HSE06 gives the O_i–V_Si pair in 4H-carborundum in P63mc (4H polytype, charge -1, spin 1/2, on the hexagonal site of Si, about Cs symmetry, nucleus: C with 4 Si at 1.88 to 1.90 Å, 2.87 Å from the atom with the most spin) a principal ¹³C hyperfine value (smallest in size) of 9.86 MHz, a principal ¹³C hyperfine value (middle in size) of 10.1 MHz, a principal ¹³C hyperfine value (largest in size) of 18.4 MHz and a core-polarization part of the isotropic ¹³C hyperfine coupling of -2.48 MHz.